{"compound": "amorphous Ga-Zn oxide (Ga:Zn = 1:2)", "system": "Zn atom (bonded to 4 O; 2.90 Å from the defect) at interstitial H (charge -1; as a hydroxyl; nearest metals Zn at 2.4 Å, Zn at 2.4 Å, Ga at 2.5 Å, Zn at 2.9 Å and Zn at 3.1 Å)", "method": "r2SCAN meta-GGA", "remark": "such values missed their lab check; a learned potential made the glass; metals trap two of the electrons, and in HSE06 such forms are almost never as stable as charge +1; includes a lasting rearrangement of the glass; the sign means little, as η is near 1", "quadrupole coupling C_Q of ⁶⁷Zn [MHz]": 19.1, "field-gradient asymmetry η": 0.92}
{"compound": "amorphous indium zinc oxide with an atomic In:Zn ratio of 1:5", "system": "Zn atom (bonded to 3 O; to 4 O without the defect; 2.28 Å from the defect) at an O vacancy holding one H (charge +1; as H on metal; the missing O was bonded to 1 In and 3 Zn; nearest metals In at 2.0 Å, Zn at 2.1 Å, Zn at 2.3 Å, Zn at 3.1 Å and Zn at 3.2 Å)", "method": "r2SCAN meta-GGA", "remark": "such values missed their lab check; a learned potential made the glass", "quadrupole coupling C_Q of ⁶⁷Zn [MHz]": 43.1, "field-gradient asymmetry η": 0.16}